We ran RPBE on r2SCAN+rVV10 geometries on a shorted metal-ferroelectric-metal structure of Pca2_1 Hf0.5Zr0.5O2(001) with Ta-terminated TaN(111) as top and bottom electrodes (8 cation planes thick, ordered alloy, rock-salt TaN strained to fit the film, abrupt single-domain model, polarization counted from cubic fluorite, with 1/2 O removed for each outermost cation at its top interface) (remark: not checked against measurements; an electrode reconstructed; such voltages were far off in lab checks, mostly with the wrong sign) and found that its built-in voltage (top electron barrier minus bottom, at zero displacement field) is -0.43 V. When a shorted capacitor of polar (Pca21) Hf0.5Zr0.5O2 (001) between Mo(110) electrodes (8 cation planes thick, ordered alloy, bcc Mo strained to fit the film, abrupt single-domain model, polarization counted from cubic fluorite, with Ta in place of the metal of the electrode's first plane at its top interface) is calculated with TASK on r2SCAN+rVV10 geometries (remark: not checked against measurements; such voltages were far off in lab checks, mostly with the wrong sign), the built-in voltage (top electron barrier minus bottom, at zero displacement field) is -0.32 V. When a short-circuited Pt(111)/wurtzite AlN(0001)/Pt(111) capacitor (8 cation planes thick, fcc Pt strained to fit the film, abrupt single-domain model, with 1 N removed and 1 O added for each outermost cation at its top interface) is calculated with RPBE on r2SCAN+rVV10 geometries (remark: not checked against measurements; an electrode reconstructed; such voltages were far off in lab checks, mostly with the wrong sign), the built-in voltage (top electron barrier minus bottom, at zero displacement field) is -1.57 V.